1. BiSbTe$_3$ [#166]: rev-vdW-DF2 mean atomic volume 33.8 Å³ per atom